- amorphous InGaZnO₄ with a low mass density of 5.53 g cm⁻³, Ga atom (bonded to 4 O at 1.84 to 1.86 Å), defect-free, quenched sample 8: HSE06 on r2SCAN geometries (remark: such values missed their lab check; a learned potential made the glass; the sign means little, as η is near 1) C_Q(⁷¹Ga) -7.2 MHz
- amorphous Ga2O3, Ga atom (bonded to 5 O; 3.48 Å from the defect) at an O vacancy (charge +2; the missing O was bonded to 3 Ga; nearest metals Ga at 2.2 Å, Ga at 2.4 Å, Ga at 2.7 Å, Ga at 3.4 Å and Ga at 3.5 Å): LAK on r2SCAN geometries (remark: such values missed their lab check; a learned potential made the glass) C_Q(⁷¹Ga) -10.1 MHz
- amorphous oxide with a metal composition of In:Ga:Zn = 1:3:2, Ga atom (bonded to 5 O at 1.83 to 2.18 Å), defect-free, quenched sample 3: r2SCAN (remark: such values missed their lab check; a learned potential made the glass) C_Q(⁷¹Ga) 24.3 MHz, ηQ 0.48